Q: What does DFT-r2SCAN give for Sb_In at the inversion domain boundary with the IDB* structure on the (10-10) plane in In1 N1 [P63mc] (charge state 0)?
A: The net atomic charge of Sb from Bader analysis, site nearest the fault plane is 2.21 e, the nearest-neighbor distance of Sb on the site nearest the fault plane is 2.033 Å, the antimony Bader net charge away from the fault (bulk-like site) is 2.23 e, the nearest-neighbor distance of Sb far from the fault is 2.034 Å and the relaxation volume far from the fault is 4.8 Å³.

Task: estimate the DFT-r2SCAN result for interstitial Sb diffusion in N2 Ta1 Ti1 [I41/amd] (chemically ordered alloy).
Answer: antimony Bader net charge in the minimum-energy state -0.92 e, Sb magnetic moment in the lowest-energy configuration 0 Bohr magnetons, defect-induced volume change upon relaxation, lowest-energy state 34.8 Å³, shortest Sb-Ti distance in the lowest-energy state 2.45 Å, shortest Sb-Ta distance in the lowest-energy state 2.53 Å and shortest Sb-N distance in the lowest-energy state 2.74 Å

Task: estimate the r2SCAN on r2SCAN+rVV10 geometries result for a Sb atom (in C4H11N2Sb; bonded to 2 N, and to O of the surface) of the adsorbed product of the step O-Sb(NMe2)2* + H → O-Sb(NMe2)(NMeCH2)* + H2 (earlier: Sb(NMe2)3 binds at O-H and loses NMe2 as HNMe2) on α-cristobalite SiO2(101) with 4.9 single silanols per nm² (coverage 0.61 per nm²) (remark: the product may have lower forms; less sure, as electrons probably drifted into a level that the hole pulls down).
Answer: Bader charge on Sb in the core-hole state, including the charge of the hole 1.91 e, Sb atomic spin moment (core-hole state) 0.14 Bohr magnetons and Bader electrons gained by the adsorbate upon core-hole creation (overestimates the charge transfer) 0.19

Task: estimate the DFT-r2SCAN result for one added atom of antimony in Si1 Ti1 [Pnma] (on a Si site, having kicked out the Si atom).
Answer: net Bader charge of antimony -1.13 e, magnetic moment on the Sb atom 0 Bohr magnetons, trace of the relaxation volume tensor 28.2 Å³, nearest Sb–Si separation 2.60 Å and nearest Sb–Ti separation 2.63 Å

Task: estimate the DFT-r2SCAN result for interstitial Sb diffusion in C2 Si1 Ti3 [P63/mmc].
Answer: antimony Bader net charge in the minimum-energy state -0.94 e, Sb magnetic moment in the lowest-energy configuration 0 Bohr magnetons, defect-induced volume change upon relaxation, lowest-energy state 16.4 Å³, shortest Sb-Ti distance in the lowest-energy state 2.74 Å and shortest Sb-Si distance in the lowest-energy state 3.13 Å

Task: estimate the DFT-r2SCAN result for an O-on-Sb substitution (O_{Sb}) in cubic GaSb (charge +1, atom: Sb with 4 Ga at 2.60 to 2.68 Å, 5.0 Å from the defect).
Answer: ground-state Bader charge of Sb -0.31 e and shift in the QTAIM atomic charge of Sb from its value in the defect-free crystal 0.00 e

Q: What does DFT-r2SCAN give for Sb migration by the vacancy mechanism in PtAl2 [Fm-3m] (on Al's site, paired with a vacancy of Al)?
A: The antimony Bader net charge in the minimum-energy state is 0.31 e, the Sb magnetic moment in the lowest-energy configuration is 0 Bohr magnetons, the defect-induced volume change upon relaxation, lowest-energy state is 3.2 Å³, the shortest Sb-Pt distance in the lowest-energy state is 2.63 Å and the shortest Sb-Al distance in the lowest-energy state is 3.00 Å.

Q: What does DFT-r2SCAN give for one added atom of antimony in Ni1 Si2 [Fm-3m] (on a Si site, having kicked out the Si atom)?
A: The net Bader charge of antimony is 0.31 e, the magnetic moment on the Sb atom is 0 Bohr magnetons, the trace of the relaxation volume tensor is 32.6 Å³, the nearest Sb–Ni separation is 2.49 Å and the nearest Sb–Si separation is 2.80 Å.

Q: What does DFT-r2SCAN give for (001) cleavage with Sb replacing Si atoms at the fracture plane in Mo1 Si2 [I4/mmm] (C11b structure, 2.44 Sb per nm² or 1 per 4 primitive cells of the plane, neutral cell, cut between atomic planes 1.33 Å apart, with Si outermost on both sides, with Sb in the crystal before cleaving)?
A: The net Bader charge of antimony is -0.02 e, the nearest Sb–Mo separation is 2.677 Å and the dilation normal to the plane of the sheet is 0.09 Å.